At the PBE+D3 level, ordered Sb₂Se₁.₅Te₁.₅ (Pmn2₁) (+1% biaxial strain in the (010) plane) shows a directionally averaged hole effective mass (harmonic mean) of 0.712 m0.
At the GGA-PBE level, CsCl-type nickel monoaluminide (+2% uniaxial strain along [111], other dimensions held) shows an electronic density of states near the Fermi level (within about 0.2 eV) of 0.430 states/eV per atom, an average Fermi velocity of 6.892 10⁵ m/s, a strain energy of 4.503 meV/atom and a σ (uniaxial, tension positive) of 5.866 GPa.
According to HSE, ZrSi₂C₃ (P6₃mc) has a calculated bandgap of 1.30 eV.
According to SevenNet-0 (machine-learned potential), Zr₂TiN₃ (P2₁/m) (-2% biaxial strain in the (010) plane) has a volume per atom of 11.2 Å3/atom.
At the r2SCAN+D3(BJ) level, ordered In₀.₅Ga₀.₅Se (R3m) (+4.5% uniaxial strain along [1-100]) shows a lattice parameter a of 4.002 Å, a unit cell dimension c of 24.42 Å, a crystal density of 5.180 g/cm3, a ⟨dNN⟩ of 2.560 Å, a distance from indium to the closest atom in its first coordination shell of 2.615 Å and a maximum distance from In to its first-shell neighbors of 2.636 Å.
At the PET-MAD-S 1.6 (machine-learned potential) level, MgSnN₂ (magnesium tin nitride) (R3m) shows an elastic stiffness coefficient c44 of 52.67 GPa, a Poisson's ratio from the Hill-averaged bulk and shear moduli of 0.281, a longitudinal sound velocity vl (polycrystalline) of 6.475 km/s, a shear sound speed (polycrystalline) of 3.571 km/s and an elastic-constant Debye temperature TD of 490.3 K.
At the LDA (VWN) level, ZrTi₂N₃ (I4/mmm) (+1% biaxial strain in the (001) plane) shows an electronic density of states near the Fermi level (within about 0.2 eV) of 0.389 states/eV per atom.
According to revPBE, AuCu₂ (P3̄m1) (remark: without LO-TO splitting) has a top zone-centre optical mode of 225 1/cm.
At the GGA-PBEsol level, ZrMoN2 (C2/m) (-0.8% biaxial strain in the (001) plane) (remark: doubtful: the average over energy may be far from the value at the Fermi level itself, and can even change the other way) shows an electronic density of states near the Fermi level (within about 0.4 eV) of 0.396 states/eV per atom.
According to GGA-PBE, monoclinic hafnia (+2% uniaxial strain along [010]) has an electron effective mass of 1.25 m0.
According to LDA (VWN), IrZn (P6₃/mmc) (on the lattice of IrSn) has a calculated bandgap of 0.00 eV.
According to LDA, NbZrCN (P4/mmm) has a DOS at the Fermi level of 0.354 states/eV per atom and an average Fermi velocity of 7.837 10⁵ m/s.
According to PBE+D3(BJ), Na2La2Sb2O (Imm2) (remark: doubtful: it includes the strain energy of another functional's geometry) has an E_form of -1.41 eV/atom.
At the GGA-PBE level, ScTiGa₂O₆ (R3) (remark: doubtful: it includes the strain energy of another functional's geometry) shows an E_form of -2.43 eV/atom.
According to PET-OMat-S (machine-learned potential), Mn₅CdSe (P4/mmm) (-1.6% biaxial strain in the (001) plane) has a volume per atom of 15.8 Å3/atom.
At the HSE06@PBE level, a sheet of BiSbSe₃ shows a calculated minimum direct band gap of 1.296 eV.
At the LAK level, Mg3ZnO4 (Cmmm) (remark: doubtful) shows a directionally averaged hole effective mass (harmonic mean) of 1.579 m0.
At the r²SCAN level, Cd4HgTe5 (Imm2) (+1% uniaxial strain along [100]) shows a volume per atom of 35.4 Å3/atom.
At the PET-MAD-S 1.6 (machine-learned potential) level, In₃GaPSb₃ (Pmm2) shows a lowest Γ-point phonon frequency excluding acoustic modes (imaginary reported as negative) of 37.48 1/cm.
According to GGA-PBE, SiGe₂ (P6̄m2) has a crystal density of 4.237 g/cm3, a ⟨dNN⟩ of 2.434 Å, a lattice parameter a of 3.988 Å, a unit cell dimension c of 19.74 Å and an average distance from the Si site to its 4 nearest neighbors of 2.432 Å.
According to GGA-PBE, orthorhombic nickel germanide (+1% biaxial strain in the (010) plane) has an electronic density of states near the Fermi level (within about 0.2 eV) of 0.337 states/eV per atom, a strain energy of 1.215 meV/atom and an average in-plane normal stress (+ tensile, − compressive) of 1.558 GPa.
At the GGA-PBEsol level, SnGe₂SiO₈ (P3) (at 5 GPa) shows a directionally averaged hole effective mass (harmonic mean) of 2.002 m0.
According to MACE-MPA-0 (machine-learned potential), Mo₃Nb₂Cr₃N₈ (Pm) (remark: not the ground state; doubtful: it relaxed to a cell whose proportions differ from the given one's by over 8%) has a Hill shear modulus of 83.23 GPa, a Young's modulus (Voigt–Reuss–Hill average) of 224.4 GPa, a Poisson's ratio from the Hill-averaged bulk and shear moduli of 0.348, a longitudinal sound velocity vl (polycrystalline) of 6.782 km/s, a shear sound speed (polycrystalline) of 3.274 km/s and an elastic-constant Debye temperature TD of 510.0 K.
According to PET-OMat-S (machine-learned potential), HfZr3N4 (R-3m) has a bulk modulus B0 of 240 GPa.
At the GW (G0W0@PBE) level, ordered Cs₀.₅Rb₀.₅F (P4/mmm) shows a calculated bandgap of 8.10 eV.
At the PET-MAD-S 1.6 (machine-learned potential) level, MgPbSSe (R3m) shows an E_form of -1.09 eV/atom.
At the GGA-PBE level, Li₂CoNiO₄ (I4̄m2) shows an electronic density of states near the Fermi level (within about 0.4 eV) of 0.492 states/eV per atom and a spin polarisation near the Fermi level of -24.22 %.
According to GGA-PBE, Hf3ZrO8 (I-42m) (+2% biaxial strain in the (001) plane, other dimensions held) has a calculated minimum direct band gap of 4.214 eV.
According to GFN1-xTB (tight binding), ordered Sn₀.₁Ge₀.₁Si₀.₈ (R3m) has an elastic stiffness coefficient c44 of 32.52 GPa, a Poisson's ratio from the Hill-averaged bulk and shear moduli of 0.293, an empirical-model Hv of 5.665 GPa, a longitudinal sound velocity vl (polycrystalline) of 6.535 km/s, a shear sound speed (polycrystalline) of 3.537 km/s and an elastic-constant Debye temperature TD of 413.0 K.
At the GGA-PBE level, YNbO₄ (yttrium niobate) (P4̄m2) (at 12 GPa) shows a directionally averaged hole effective mass (harmonic mean) of 1.322 m0.
According to GGA-PBEsol, rhombohedral iron(III) fluoride (R3̄c) has a calculated minimum direct band gap of 1.607 eV.
According to PET-OMat-S+D3(BJ) (machine-learned potential), beta-Sn3N4 (P63/m) has a lowest Γ-point phonon frequency excluding acoustic modes (imaginary reported as negative) of -205.1 1/cm.